First-principles data

| crystal | system | method | remark | initial-state Zn 1s binding-energy shift (relative to its element's mean in the defect-free film) [eV] | initial-state Zn 1s binding-energy shift (relative to the same atom without the defect) [eV] |
|---|---|---|---|---|---|
| a-InGaZnO (In:Ga:Zn = 2:1:3) | Zn atom (bonded to 4 O and 1 H; to 4 O without the defect; 1.87 Å from the defect) at an O vacancy holding two H (charge 0; as two H on metals; the missing O was bonded to 2 In and 2 Zn; nearest metals In at 2.2 Å, In at 2.2 Å, Zn at 2.4 Å, Zn at 3.1 Å and Zn at 3.1 Å) | r²SCAN | not checked against measurements; a learned potential made the glass; with the core hole its sign may differ | 0.05 | 0.13 |
| amorphous gallium zinc oxide with an atomic Ga:Zn ratio of 1:2 | Zn atom (bonded to 4 O; 2.44 Å from the defect) at interstitial H (charge -1; as a hydroxyl; nearest metals Ga at 2.3 Å, Zn at 2.4 Å, Zn at 2.6 Å, Zn at 2.7 Å and Zn at 3.0 Å) | r²SCAN | not checked against measurements; a learned potential made the glass; metals trap two of the electrons, and in HSE06 such forms are almost never as stable as charge +1; includes a lasting rearrangement of the glass; without the cell's charged background, about 0.2 eV higher per unit of positive charge; with the core hole its sign may differ | 0.30 | 0.24 |
| amorphous indium zinc oxide with an atomic In:Zn ratio of 1:5 | Zn atom (bonded to 4 O; 2.22 Å from the defect) at an O vacancy (charge +2; the missing O was bonded to 2 In and 2 Zn; nearest metals In at 2.2 Å, Zn at 2.2 Å, In at 2.4 Å, Zn at 2.5 Å and Zn at 3.2 Å) | r²SCAN | not checked against measurements; a learned potential made the glass; the structure isn't a minimum in HSE06; without the cell's charged background, about 0.2 eV higher per unit of positive charge; with the core hole its sign may differ | 0.27 | 0.31 |
| amorphous Ga-Zn oxide (Ga:Zn = 1:1) | Zn atom (bonded to 4 O; 3.95 Å from the defect) at interstitial H (charge -1; as H on metal; nearest metals Zn at 1.6 Å, Zn at 1.8 Å, Ga at 3.1 Å, Ga at 3.1 Å and Zn at 3.3 Å) | r²SCAN | not checked against measurements; a learned potential made the glass; usually not the lowest form at this charge; without the cell's charged background, about 0.2 eV higher per unit of positive charge; with the core hole its sign may differ | -0.14 | 0.06 |
| amorphous gallium zinc oxide with an atomic Ga:Zn ratio of 1:5 | Zn atom (bonded to 4 O; 3.40 Å from the defect) at an O vacancy (charge 0; the missing O was bonded to 2 Ga and 1 Zn; nearest metals Ga at 1.6 Å, Ga at 1.8 Å, Zn at 2.5 Å, Zn at 3.0 Å and Zn at 3.4 Å) | r²SCAN | not checked against measurements; a learned potential made the glass; with the core hole its sign may differ | 0.08 | -0.06 |